Computed values

Q: What does rev-vdW-DF2 give for Zr(CH3)Cp adsorbed on Si-terminated ZrSi2(021) (axes c < a < b)?
A: The shortest Zr-Si distance (adsorbate Zr, surface Si) is 2.63 Å, the shortest zirconium-zirconium bond from adsorbate to surface is 3.29 Å, the shortest C-Zr distance (adsorbate C, surface Zr) is 2.62 Å, the shortest H-Zr distance (adsorbate H, surface Zr) is 2.25 Å, the longest zirconium-carbon bond length in the adsorbate is 2.55 Å and the r(C–C) within the adsorbate is 1.42 Å.